We ran ωB97X-D3(BJ) on gaseous TiO⁻ (doublet, anion of: titanium monoxide) and found that its Ti–O interatomic distance is 1.632 Å.
We ran ωB97X-D3(BJ) on gaseous Ti(OiPr)2⁻ (doublet, anion of: diisopropoxotitanium) and found that its centre-to-ligand Ti–O distance is 1.850 Å and its O–Ti–O angle is 179 °.
When the homogeneous gas-phase protolytic reaction between TiI4 and HCOOH producing Ti(HCOO)I3 and HI is calculated with ωB97X-D3(BJ), the Ti-O distance (new bond, first product) is 2.02 Å, the Mayer bond order (MBO) of the newly formed Ti–O bond in the first product is 1.20, the charge on Ti in the first product from Hirshfeld population analysis is 0.30 e, the d(H–I) of the new bond in the second product is 1.61 Å and the H–I Mayer bond order in the second product (new bond) is 0.99.
We ran ωB97X-D3(BJ) on the homogeneous gas-phase protolytic reaction between TiCl4 and CH3OH producing Ti(CH3O)Cl3 and HCl and found that its Ti-O distance (new bond, first product) is 1.71 Å, its Mayer bond order (MBO) of the newly formed Ti–O bond in the first product is 1.16, its charge on Ti in the first product from Hirshfeld population analysis is 0.48 e, its d(H–Cl) of the new bond in the second product is 1.28 Å and its H–Cl Mayer bond order in the second product (new bond) is 0.99.
We ran ωB97X-D3(BJ) on gaseous TiO⁺ (doublet, cation of: titanium monoxide) and found that its Ti–O interatomic distance is 1.555 Å.